r2SCAN+SOC predicts that TiCr2Al5 [I4/mmm] has a magnetic anisotropy constant of 0.049 MJ/m³ and a magnetic anisotropy energy of 0.018 meV per magnetic atom. r2SCAN+SOC gives the Y-Co-In compound YCo₂In₅ [Immm] a magnetic anisotropy constant of 0.42 MJ/m³ and a magnetic anisotropy energy of 0.22 meV per magnetic atom. r2SCAN+SOC predicts that the scandium iron antimonide Sc₆FeSb₂ [P6̄2m] has a magnetic anisotropy constant of -0.13 MJ/m³ and a magnetic anisotropy energy of -0.16 meV per magnetic atom. r2SCAN+SOC predicts that the chromium carbide Cr₅C₂ [C2/c] has a magnetic anisotropy constant of 0.049 MJ/m³ and a magnetic anisotropy energy of 0.0042 meV per magnetic atom. r2SCAN+SOC predicts that the cobalt nickel indium nitride Co₂NiInN [P4/mmm] has a magnetic anisotropy constant of 1.16 MJ/m³, a magnetic anisotropy energy of 0.20 meV per magnetic atom, a magnetic anisotropy field of 6.3 T, a magnetic hardness parameter of 2.63 and a bound on the energy product of 42 kJ/m³. r2SCAN+SOC gives V₂Cl₃F [C2/m] a magnetic anisotropy constant of 0.040 MJ/m³ and a magnetic anisotropy energy of 0.016 meV per magnetic atom. r2SCAN+SOC predicts that the Ta-Fe-Co compound TaFeCo₂ [P4/mmm] has a magnetic anisotropy constant of -1.40 MJ/m³ and a magnetic anisotropy energy of -0.14 meV per magnetic atom. r2SCAN+SOC predicts that Co2Pd8Pt [C2/m] has a magnetic anisotropy constant of 0.39 MJ/m³, a magnetic anisotropy energy of 0.20 meV per magnetic atom, a magnetic anisotropy field of 1.9 T, a magnetic hardness parameter of 1.36 and a bound on the energy product of 53 kJ/m³. r2SCAN+SOC predicts that the Zr-Fe-Zn compound ZrFeZn₄ [F4̄3m] has a magnetic anisotropy constant of 0.15 MJ/m³ and a magnetic anisotropy energy of 0.081 meV per magnetic atom. r2SCAN+SOC predicts that TlCrAsO6 [C2] has a magnetic anisotropy constant of 0.038 MJ/m³ and a magnetic anisotropy energy of 0.024 meV per magnetic atom. r2SCAN+SOC predicts that the iron nickel silicide FeNi₉Si₂ [P4/mmm] has a magnetic anisotropy constant of -0.044 MJ/m³ and a magnetic anisotropy energy of -0.0058 meV per magnetic atom. r2SCAN+SOC gives Fe6Ge2N [P4/mmm] a magnetic anisotropy constant of -0.41 MJ/m³ and a magnetic anisotropy energy of -0.045 meV per magnetic atom. r2SCAN+SOC predicts that the Ti-Co compound TiCo₅ [Cmmm] has a magnetic anisotropy constant of 0.17 MJ/m³, a magnetic anisotropy energy of 0.014 meV per magnetic atom, a magnetic anisotropy field of 0.36 T, a magnetic hardness parameter of 0.39 and a bound on the energy product of 233 kJ/m³. r2SCAN+SOC predicts that Sc2Co2Si [Immm] has a magnetic anisotropy constant of 0.28 MJ/m³ and a magnetic anisotropy energy of 0.067 meV per magnetic atom. r2SCAN+SOC gives the Fe-Co compound FeCo₃ [P2₁/m] a magnetic anisotropy constant of 0.060 MJ/m³ and a magnetic anisotropy energy of 0.0042 meV per magnetic atom. r2SCAN+SOC predicts that the Ni-Pt compound Ni₂Pt [I4₁/amd] has a magnetic anisotropy constant of 0.38 MJ/m³, a magnetic anisotropy energy of 0.044 meV per magnetic atom, a magnetic anisotropy field of 1.4 T, a magnetic hardness parameter of 1.04 and a bound on the energy product of 89 kJ/m³.